Simulation summary

crystal  symmetry  case  theory  remark  result
wurtzite GaN  P63mc  Be on Ga's site next to a vacancy of Ga, charge -1, spin 3/2, about C1 symmetry, nucleus: N with 3 Ga at 1.92 to 1.93 Å, 3.62 Å from the atom with the most spin, mean of 2 alike  HSE06  -  isotropic ¹⁴N hyperfine coupling a 12.0 MHz; axial ¹⁴N hyperfine coupling b (A∥ = a + 2b) 12.5 MHz; quadrupole coupling eQVzz/h of ¹⁴N 4.01 MHz; field-gradient asymmetry η 0.02; net spin on the atom (in its Voronoi cell) 0.821 electrons; net s spin on the atom (in its PAW sphere) 0.023 electrons
wurtzite AlN  P63mc  C on N's site next to C on N's site, charge +3, spin 1/2, about Cs symmetry, nucleus: N with 5 Al at 1.87 to 2.19 Å, 4.34 Å from the atom with the most spin  r2SCAN on HSE06 geometries  in a test radical the isotropic part was over 25% off the all-electron value  isotropic ¹⁴N hyperfine coupling a 4.33 MHz; axial ¹⁴N hyperfine coupling b (A∥ = a + 2b) 0.93 MHz
hafnon (hafnium silicate)  -  nitrogen dopant on an oxygen site next to an yttrium dopant on a hafnium site, charge 0, spin 1, about Cs symmetry, nucleus: N with 1 Si at 1.77 Å, 1 Hf at 2.23 Å and 1 Y at 2.68 Å, part of the defect and with the most spin  HSE06  -  isotropic ¹⁴N hyperfine coupling a 19.5 MHz; axial ¹⁴N hyperfine coupling b (A∥ = a + 2b) -20.9 MHz; quadrupole coupling eQVzz/h of ¹⁴N -5.34 MHz; field-gradient asymmetry η 0.00; net spin on the atom (in its Voronoi cell) 1.688 electrons; net s spin on the atom (in its PAW sphere) 0.036 electrons
HZO (HfZrO₄)  Pc  fluorine dopant on an oxygen site next to a nitrogen dopant on an oxygen site, polar orthorhombic phase, Hf and Zr in alternate (001) planes, charge -1, spin 1/2, on the O site with 1 Hf and 2 Zr at a mean 2.11 Å and the O site with 2 Hf and 2 Zr at a mean 2.19 Å, about C1 symmetry, nucleus: N with 2 Zr at 2.09 to 2.21 Å and 2 Hf at 2.11 to 2.17 Å, part of the defect, 4.65 Å from the atom with the most spin  DD-PBE0 on HSE06 geometries  -  isotropic ¹⁴N hyperfine coupling a -0.03 MHz; axial ¹⁴N hyperfine coupling b (A∥ = a + 2b) 0.03 MHz; quadrupole coupling eQVzz/h of ¹⁴N 0.66 MHz; net spin on the atom (in its Voronoi cell) 0.000 electrons
h-BN  P63/mmc  O on N's site next to a vacancy of B, at the measured lattice, charge 0, spin 1, about C2v symmetry, nucleus: N with 2 B at 1.40 Å, with the most spin, mean of 2 alike  PBEsol on HSE06 geometries  -  isotropic ¹⁴N hyperfine coupling a 31.0 MHz; axial ¹⁴N hyperfine coupling b (A∥ = a + 2b) 19.0 MHz; quadrupole coupling eQVzz/h of ¹⁴N 3.87 MHz; net spin on the atom (in its Voronoi cell) 0.785 electrons
cubic diamond (carbon)  -  substitutional beryllium atom next to a substitutional nitrogen atom, charge 0, spin 1/2, about Cs symmetry, nucleus: N with 3 C at 1.50 to 1.51 Å and 1 Be at 1.62 Å, part of the defect, 2.75 Å from the atom with the most spin  DD-PBE0 on HSE06 geometries  -  isotropic ¹⁴N hyperfine coupling a -1.41 MHz; axial ¹⁴N hyperfine coupling b (A∥ = a + 2b) 0.36 MHz; quadrupole coupling eQVzz/h of ¹⁴N -5.07 MHz; net spin on the atom (in its Voronoi cell) 0.004 electrons
rutile tin dioxide  P4₂/mnm  nitrogen dopant on an oxygen site next to a nitrogen dopant on an oxygen site, charge -1, spin 1/2, about Cs symmetry, nucleus: N with 3 Sn at 2.10 to 2.11 Å, part of the defect and with the most spin  HSE06  -  isotropic ¹⁴N hyperfine coupling a 31.2 MHz; axial ¹⁴N hyperfine coupling b (A∥ = a + 2b) 40.7 MHz; quadrupole coupling eQVzz/h of ¹⁴N 4.09 MHz; field-gradient asymmetry η 0.09; net spin on the atom (in its Voronoi cell) 0.917 electrons; net s spin on the atom (in its PAW sphere) 0.022 electrons
A-lanthanum oxide  -  aluminum dopant on a lanthanum site next to a nitrogen dopant on an oxygen site, charge +2, spin 1/2, on the O site with 4 La at a mean 2.39 Å, about C1 symmetry, nucleus: N with 1 O at 1.37 Å, 1 Al at 1.94 Å and 2 La at 2.65 to 2.88 Å, part of the defect and with the most spin  PBEsol on HSE06 geometries  -  isotropic ¹⁴N hyperfine coupling a 17.1 MHz; axial ¹⁴N hyperfine coupling b (A∥ = a + 2b) 30.0 MHz; quadrupole coupling eQVzz/h of ¹⁴N -5.65 MHz; net spin on the atom (in its Voronoi cell) 0.612 electrons
beta-silicon nitride  -  vanadium dopant on a silicon site, charge -2, spin 3/2, about Cs symmetry, nucleus: N with 2 Si at 1.66 Å and 1 V at 2.00 Å, 2.0 Å from the atom with the most spin  r2SCAN on HSE06 geometries  in a test radical the isotropic part was over 25% off the all-electron value  isotropic ¹⁴N hyperfine coupling a -2.56 MHz; axial ¹⁴N hyperfine coupling b (A∥ = a + 2b) -0.03 MHz
IGZO (InGaZnO₄)  P2/m  nitrogen dopant on an oxygen site next to a missing indium atom, Ga and Zn ordered in rows, charge +1, spin 1/2, on the In site with 6 O at a mean 2.19 Å and the O site with 1 Ga and 3 In at a mean 2.15 Å, about C1 symmetry, nucleus: N with 2 O at 1.37 to 1.38 Å, part of the defect and with the most spin  HSE06  -  isotropic ¹⁴N hyperfine coupling a 44.8 MHz; axial ¹⁴N hyperfine coupling b (A∥ = a + 2b) 43.4 MHz; quadrupole coupling eQVzz/h of ¹⁴N 5.12 MHz; field-gradient asymmetry η 0.43; net spin on the atom (in its Voronoi cell) 0.711 electrons; net s spin on the atom (in its PAW sphere) 0.024 electrons
cubic yttrium oxide  Ia3̄  nitrogen dopant on an oxygen site next to a hydrogen interstitial defect, charge -1, spin 1/2, about C1 symmetry, nucleus: N with 1 H at 1.03 Å and 4 Y at 2.32 to 2.43 Å, part of the defect, 2.43 Å from the atom with the most spin  r2SCAN on HSE06 geometries  this charge is never the stable one; in a test radical the isotropic part was over 25% off the all-electron value  isotropic ¹⁴N hyperfine coupling a 3.41 MHz; axial ¹⁴N hyperfine coupling b (A∥ = a + 2b) 0.25 MHz